Simulation summary

crystal, symmetry, system, theory, calculated mismatch between the G0W0 gap and 0.95 eV [eV]
Sn3TeSe5, No. 157, start: r²SCAN, derived from G0W0@r2SCAN, 0.16
CdSb2Br2, No. 166, start: r²SCAN, derived from G0W0@r2SCAN, 0.47